Calculated properties

| formula | space group | system | functional | remark | ¹H HFC Axx (principal value of smallest magnitude) [MHz] | intermediate-magnitude principal value of the ¹H hyperfine tensor [MHz] | largest-magnitude eigenvalue of A(¹H) [MHz] |
|---|---|---|---|---|---|---|---|
| MgO | - | nearest-neighbor Hᵢ–Ga_Mg pair, charge -1, spin 1/2, about C3v symmetry, nucleus: H with 1 Ga at 1.61 Å and 3 Mg at 1.84 Å, part of the defect, 1.61 Å from the atom with the most spin | hybrid DFT (HSE06) | this charge is never the stable one | 194 | 194 | 198 |
| HfO2 | Pca21 | N on O's site next to interstitial H, charge -1, spin 1/2, on the O site with 3 Hf at a mean 2.10 Å, about C1 symmetry, nucleus: H with 1 N at 1.02 Å and 2 Hf at 2.37 to 2.41 Å, part of the defect, 2.76 Å from the atom with the most spin | hybrid DFT (HSE06) | this charge is never the stable one; the electron may be partly the host's own | -0.05 | -0.48 | 4.05 |